Simulation summary

According to optB88-vdW//rev-vdW-DF2, the reaction Hf(NH3)(Cp)* → Hf(NH2)(Cp)* + H* on Hf/N-terminated HfN(100) (remark: this method puts whole depositions too far uphill) has a ΔE of reaction with adsorbates at infinite separation of -2.05 eV.